aqueous-phase Si–C bond cleavage by H2O in a Si(CH3)2(OH)-CH3 cluster model of low-k organosilicate glass, 3 further explicit waters, in pure water, dissociative path
functional: ωB97M-V/SMD//B3LYP-D4
remark: this method missed its lab check; no saddle was found, so a constrained structure stands in for it
Gibbs free energy of TS2 (Si–O bond formation and 3 H transfers) relative to the separated reactants at 25 °C: 115.0 kJ mol⁻¹

aqueous cleavage of the Si-O bond of SiF-O at a corner of the cage Si4O6, whose other corners bear H (a cluster model of SiO2) by HF with H3O⁺, extra explicit H2O: 3, etchant: 1 mol/L, preassociated, mechanism: associative
functional: LC-ωPBE-D3(BJ)/SMD//B3LYP-D4
remark: this method missed its lab check; in ωB97M-V/SMD it lies below a neighboring minimum, so is no barrier from that side
Gibbs free energy ΔG at 25 °C of the second transition state, in which the Si–O bond breaks and H is transferred, referenced to infinitely separated reactants: 23.5 kJ mol⁻¹

the aqueous cleavage of the Si-N bond of Si(NH2)(OH)2-NH2 (a cluster model of silicon nitride) by acid hydrolysis with H3O⁺, 3 further explicit waters, etchant at 1 mol/L, associative path
functional: DLPNO-CCSD(T)/CBS//B3LYP-D4 plus ωB97M-V/SMD solvation
remark: this method missed its lab check; in ωB97M-V/SMD it lies below a neighboring minimum, so is no barrier from that side
Gibbs free energy of the second transition state (H transfer) relative to the separated reactants at 25 °C: -4.7 kJ mol⁻¹
free energy of the third transition state (2 hydrogen transfers) relative to the isolated reactants at 25 °C: 1.2 kJ mol⁻¹

splitting of the Si(OH)2-Si bond by OH⁻ at a (100)-type edge atom of a water-solvated ten-atom silicon cage with dangling bonds saturated by hydrogen, microsolvated by 3 extra waters, 1 mol/L etchant, associative route
functional: r2SCAN-D4/SMD//B3LYP-D4
remark: this method missed its lab check; in ωB97M-V/SMD it lies below a neighboring minimum, so is no barrier from that side
free energy of the second transition state (Si–Si bond breaking) with respect to the isolated reactants at 25 °C: 2.6 kJ mol⁻¹

aqueous cleavage of the Si-O bond of Si(CH3)3-OSiH3 (a cluster model of a low-k organosilicate) by acetic acid, microsolvated by 3 extra waters, 1 mol/L etchant, associative route
functional: r2SCAN-D4/SMD//B3LYP-D4
remark: this method missed its lab check; in ωB97M-V/SMD it lies below a neighboring minimum, so is no barrier from that side
Gibbs free energy ΔG at 25 °C of the second transition state, in which the Si–O bond breaks and H is transferred, referenced to infinitely separated reactants: 103.4 kJ mol⁻¹

aqueous cleavage of the Si-O bond of Si(OSi(OH)3)2F-OSi(OH)3 (a cluster model of SiO2) by HF with H3O⁺, extra explicit H2O: 3, etchant: 1 mol/L, preassociated, mechanism: associative
functional: ωB97M-V/SMD//B3LYP-D4
remark: this method missed its lab check; in ωB97M-V/SMD it lies below a neighboring minimum, so is no barrier from that side
Gibbs free energy ΔG at 25 °C of the second transition state, in which the Si–O bond breaks and H is transferred, referenced to infinitely separated reactants: 50.8 kJ mol⁻¹

aqueous cleavage of the Ti-N bond of Ti(OOH)(OH)2-NHTi(OH)3 (a cluster model of titanium nitride in peroxide) by HF with H3O⁺, explicit solvation by 3 extra waters, 1 molar etchant in preassociated form, bond from metal to entering group formed first
functional: r2SCAN-D4/SMD//B3LYP-D4
remark: this method missed its lab check; no saddle was found, so a constrained structure stands in for it; includes the metal's uptake of water; the metal may hold too few waters; forms with a further bridge, which can be much lower, were left out
Gibbs free energy of TS2 (Ti–N bond cleavage) relative to the separated reactants at 25 °C: -26.7 kJ mol⁻¹

the aqueous cleavage of the Si-N bond of Si(NH2)2F-NHSiH3 (a cluster model of silicon nitride) by OH⁻, 1 further explicit water, etchant at 1 mol/L, associative path
functional: ωB97M-V/C-PCM//B3LYP-D4
remark: this method missed its lab check; in ωB97M-V/SMD it lies below a neighboring minimum, so is no barrier from that side; with so few waters the separated reactants lie too high, so the etchant seems too reactive
Gibbs free energy of the second transition state (H transfer) relative to the separated reactants at 25 °C: 5.1 kJ mol⁻¹
ΔG(TS3, Si–N cleavage + H transfer) vs. separated reactants at 25 °C: 7.6 kJ mol⁻¹

Mo–O bond cleavage in MoO2(OH)-OMoO2OH (a cluster model of MoO3) by NH3 in aqueous solution, 3 additional explicit waters, etchant concentration 1 mol/L, via initial coordination of the entering group to the metal
functional: r2SCAN-D4/SMD//B3LYP-D4
remark: this method missed its lab check; the vibrations don't confirm a saddle; includes the metal's uptake of water; the metal may hold too few waters; forms with a further bridge, which can be much lower, were left out
Gibbs free energy of TS2 (Mo–O bond cleavage) relative to the separated reactants at 25 °C: -2.7 kJ mol⁻¹

aqueous reaction in which HCl breaks the Ge-Ge bond of the Ge model cluster Ge(GeH3)(OH)2-GeH3, 3 additional explicit water molecules, 1 M preassociated etchant, direct pathway without adduct formation
functional: ωB97M-V/SMD//B3LYP-D4
remark: this method missed its lab check; in ωB97M-V/SMD it lies below a neighboring minimum, so is no barrier from that side
Gibbs free energy change from the isolated reactants to the second transition state (involving 2 H transfers) at 25 °C: 116.8 kJ mol⁻¹

Si–Br bond cleavage in SiH3-Br by HF in aqueous solution, microsolvated by 3 extra waters, 1 mol/L etchant, associative route
functional: ωB97M-V/C-PCM//B3LYP-D4
remark: this method missed its lab check; no saddle was found, so a constrained structure stands in for it
Gibbs free energy of TS2 (Si–Br bond cleavage) relative to the separated reactants at 25 °C: 8.9 kJ mol⁻¹

aqueous cleavage of the B-O bond of [B(OH)F2-OSiH3]⁻ (a cluster model of borosilicate glass) by H3PO4, 1 M etchant, +3 explicit H2O, dissociative route
functional: LC-ωPBE-D3(BJ)/SMD//B3LYP-D4
remark: this method missed its lab check; no saddle was found, so a constrained structure stands in for it
free energy of the second transition state (formation of the B–O bond) relative to the isolated reactants at 25 °C: 66.0 kJ mol⁻¹

aqueous cleavage of the Si-Cl bond of Si(OSiH3)2(OH)-Cl (a cluster model of SiO2 with leftover Cl) by HF, microsolvated by 3 extra waters, 1 mol/L etchant, associative route
functional: ωB97M-V/SMD//B3LYP-D4
remark: this method missed its lab check; in ωB97M-V/SMD it lies below a neighboring minimum, so is no barrier from that side
Gibbs free energy of TS2 (Si–Cl bond cleavage) relative to the separated reactants at 25 °C: 20.0 kJ mol⁻¹

aqueous cleavage of the Si-N bond of Si(NHSiH3)2(OH)-NHSiH3 (a cluster model of silicon nitride) by water (helped by NH4⁺), microsolvated by 3 extra waters, 1 mol/L etchant, associative route
functional: PBE0-D3(BJ)/SMD//B3LYP-D4
remark: this method missed its lab check; in ωB97M-V/SMD it lies below a neighboring minimum, so is no barrier from that side
Gibbs free energy of TS2 (Si–N bond cleavage) relative to the separated reactants at 25 °C: 39.1 kJ mol⁻¹

the aqueous cleavage of the Si-O bond of Si(OH)2F-OSi(OH)3 (a cluster model of SiO2) by HF with HCl, 3 further explicit waters, etchant at 1 mol/L, its parts already together, associative path
functional: r2SCAN-D4/SMD//B3LYP-D4
remark: this method missed its lab check; in ωB97M-V/SMD it lies below a neighboring minimum, so is no barrier from that side
Gibbs free energy of the second transition state (H transfer) relative to the separated reactants at 25 °C: 14.0 kJ mol⁻¹

aqueous cleavage of the Si-N bond of Si(NHSiH3)3-NH2 (a cluster model of silicon nitride) by water (helped by acetic acid), microsolvated by 3 extra waters, 1 mol/L etchant, associative route
functional: PBE0-D3(BJ)/SMD//B3LYP-D4
remark: this method missed its lab check; in ωB97M-V/SMD it lies below a neighboring minimum, so is no barrier from that side
Gibbs free energy of the second transition state (H transfer) relative to the separated reactants at 25 °C: 9.2 kJ mol⁻¹
free energy at 25 °C of the third activated complex (cleavage of the Si-N bond) with the separated reactants taken as zero: 13.6 kJ mol⁻¹

F⁻ attack on a SiH3-SnH3 cluster representing SiGeSn with Si–Sn bond rupture in aqueous medium, microsolvated by 3 extra waters, 1 mol/L etchant, associative route
functional: PBE0-D3(BJ)/SMD//B3LYP-D4
remark: this method missed its lab check; no saddle was found, so a constrained structure stands in for it
Gibbs free energy of TS2 (Si–Sn bond cleavage) relative to the separated reactants at 25 °C: 48.3 kJ mol⁻¹
ΔG(TS3, Si–O formation) vs. separated reactants at 25 °C: 39.7 kJ mol⁻¹

Si–Si scission by aqueous NH4⁺/HF2⁻ in Si(SiH3)F2-SiH3 (Si cluster model), extra explicit H2O: 3, etchant: 1 mol/L, preassociated, mechanism: associative
functional: ωB97M-V/SMD//B3LYP-D4
remark: this method missed its lab check; no saddle was found, so a constrained structure stands in for it
free energy of the second transition state (Si–Si bond breaking) with respect to the isolated reactants at 25 °C: 62.9 kJ mol⁻¹
Gibbs free energy of TS3 (Si–F bond formation with H transfer) relative to the separated reactants at 25 °C: 61.7 kJ mol⁻¹

H3PO4-facilitated water attack on cluster-modeled SiO2 (Si(OH)3-OSiF3) with Si-O bond rupture in an aqueous medium, microsolvated by 3 extra waters, 1 mol/L etchant, associative route
functional: ωB97M-V/C-PCM//B3LYP-D4
remark: this method missed its lab check; in ωB97M-V/SMD it lies below a neighboring minimum, so is no barrier from that side
Gibbs free energy of the second transition state (H transfer) relative to the separated reactants at 25 °C: 64.8 kJ mol⁻¹

Ge–Si bond oxidation in GeH(SiH3)F-SiH3 (SiGe model cluster) by aqueous HO2⁻, stepwise oxidative pathway, 1 M etchant, 3 added explicit waters
functional: ωB97M-V/C-PCM//B3LYP-D4
remark: this method missed its lab check; the vibrations don't confirm a saddle
Gibbs energy of the second transition state relative to the separated reactants (Si-O forms and Ge-O breaks, 25 °C): 11.4 kJ/mol

H3PO4-facilitated water attack on cluster-modeled SiCN (Si(OH)3-NHCH3) with Si-N bond rupture in an aqueous medium, microsolvated by 3 extra waters, 1 mol/L etchant, associative route
functional: LC-ωPBE-D3(BJ)/SMD//B3LYP-D4
remark: this method missed its lab check; in ωB97M-V/SMD it lies below a neighboring minimum, so is no barrier from that side
Gibbs free energy of the second transition state (H transfer) relative to the separated reactants at 25 °C: -18.5 kJ mol⁻¹

Si–N bond cleavage in the silicon nitride cluster model Si(NH2)3-NHSiH3 by HF with H3PO4 in aqueous solution, extra explicit H2O: 3, etchant: 1 mol/L, preassociated, mechanism: associative
functional: PBE0-D3(BJ)/SMD//B3LYP-D4
remark: this method missed its lab check; in ωB97M-V/SMD it lies below a neighboring minimum, so is no barrier from that side
Gibbs free energy of the second transition state (H transfer) relative to the separated reactants at 25 °C: -84.1 kJ mol⁻¹
G_rel of the 4th TS (H transfer, 25 °C, zero at separated reactants): -101.0 kJ mol⁻¹

wet-etch step in which aqueous HF2⁻ breaks the Si-Ge bond of the SiGe cluster model Si(SiH3)2(OH)-GeH3, microsolvated by 3 extra waters, 1 mol/L etchant, associative route
functional: ωB97M-V/C-PCM//B3LYP-D4
remark: this method missed its lab check; no saddle was found, so a constrained structure stands in for it
Gibbs free energy of TS2 (Si–Ge bond cleavage) relative to the separated reactants at 25 °C: 60.6 kJ mol⁻¹

the aqueous oxidation of the Ge-H bond of GeF3-H by H2O2, 3 further explicit waters, etchant at 1 mol/L, multistep oxidation
functional: ωB97M-V/C-PCM//B3LYP-D4
remark: this method missed its lab check; in ωB97M-V/SMD it lies below a neighboring minimum, so is no barrier from that side
Gibbs free energy of the second transition state (H transfer) relative to the separated reactants at 25 °C: 34.2 kJ mol⁻¹

splitting of the SiH2-Si bond by HF2⁻ at a (100)-type edge atom of a water-solvated ten-atom silicon cage with dangling bonds saturated by hydrogen, microsolvated by 3 extra waters, 1 mol/L etchant, associative route
functional: ωB97M-V/C-PCM//B3LYP-D4
remark: this method missed its lab check; no saddle was found, so a constrained structure stands in for it
free energy of the second transition state (Si–Si bond breaking) with respect to the isolated reactants at 25 °C: 93.8 kJ mol⁻¹

hydrolytic Si–N scission by liquid H2O in a SiF3-NHSiH3 cluster representing silicon nitride, neat H₂O, associative path, 3 added explicit H₂O
functional: r2SCAN-D4/SMD//B3LYP-D4
remark: this method missed its lab check; in ωB97M-V/SMD it lies below a neighboring minimum, so is no barrier from that side
Gibbs free energy of the second transition state (H transfer) relative to the separated reactants at 25 °C: -3.7 kJ mol⁻¹

Si-Ge bond breaking by H2O in the water-solvated SiH(SiH3)2-GeH3 cluster model of SiGe, model with 3 extra explicit waters, reacting directly in pure water without forming an adduct
functional: ωB97M-V/SMD//B3LYP-D4
remark: this method missed its lab check; in ωB97M-V/SMD it lies below a neighboring minimum, so is no barrier from that side
Gibbs free energy of the second transition state (H transfer) relative to the separated reactants at 25 °C: 128.8 kJ mol⁻¹

the aqueous cleavage of the Zr-O bond of Zr(OH)3-OZr(OH)3 (a cluster model of ZrO2) by H2SO4, 3 further explicit waters, etchant at 1 mol/L, its parts already together, a path on which the metal first binds the new group
functional: r2SCAN-D4/SMD//B3LYP-D4
remark: this method missed its lab check; in ωB97M-V/SMD it lies below a neighboring minimum, so is no barrier from that side; includes the metal's uptake of water; the metal may hold too few waters; forms with a further bridge, which can be much lower, were left out
Gibbs free energy of the second transition state (H transfer) relative to the separated reactants at 25 °C: -120.8 kJ mol⁻¹

H3O⁺-assisted cleavage of the Si–N bond of Si(NH2)3-N(SiH3)2 (a Si3N4 model cluster) by H3PO4 in water, extra explicit H2O: 3, etchant: 1 mol/L, preassociated, mechanism: associative
functional: LC-ωPBE-D3(BJ)/SMD//B3LYP-D4
remark: this method missed its lab check; in ωB97M-V/SMD it lies below a neighboring minimum, so is no barrier from that side
Gibbs free energy of the second transition state (H transfer) relative to the separated reactants at 25 °C: -98.5 kJ mol⁻¹
G_rel of the 4th TS (H transfer, 25 °C, zero at separated reactants): -143.0 kJ mol⁻¹

the aqueous cleavage of the Si-Si bond of Si(OH)-Si at a corner of a ten-atom cage cut from silicon and capped with H, as on a (111) face (a cluster model of silicon) by water, 3 further explicit waters, in pure water, associative path
functional: PBE0-D3(BJ)/SMD//B3LYP-D4
remark: this method missed its lab check; in ωB97M-V/SMD it lies below a neighboring minimum, so is no barrier from that side; the vibrations don't confirm a saddle
free energy of the second transition state (Si–Si bond breaking) with respect to the isolated reactants at 25 °C: 102.5 kJ mol⁻¹

wet-etch step in which aqueous H2PO4⁻ breaks the Si-O bond of the SiO2 cluster model Si(OH)2F-OSiH3, microsolvated by 3 extra waters, 1 mol/L etchant, associative route
functional: r2SCAN-D4/SMD//B3LYP-D4
remark: this method missed its lab check; in ωB97M-V/SMD it lies below a neighboring minimum, so is no barrier from that side
Gibbs free energy of the second transition state (H transfer) relative to the separated reactants at 25 °C: 29.4 kJ mol⁻¹

cleavage of the Si-Cl bond in SiH3-Cl by aqueous F⁻, microsolvated by 3 extra waters, 1 mol/L etchant, associative route
functional: ωB97M-V/C-PCM//B3LYP-D4
remark: this method missed its lab check; no saddle was found, so a constrained structure stands in for it
Gibbs free energy of TS2 (Si–Cl bond cleavage) relative to the separated reactants at 25 °C: -32.8 kJ mol⁻¹